Crystal & Case & Method & Remark & ¹⁷O C_Q [MHz] \\
\hline
low-density amorphous InGaZnO$_{4}$ (5.24 g/cm³) & O atom (bonded to 2 In and 2 Zn; 3.58 Å from the defect) at interstitial H (charge +1; as a hydroxyl; nearest metals Ga at 2.5 Å, Zn at 2.5 Å, Zn at 2.9 Å, In at 3.1 Å and In at 3.4 Å) & LAK on r2SCAN geometries & such values missed their lab check; a learned potential made the glass & 1.76 \\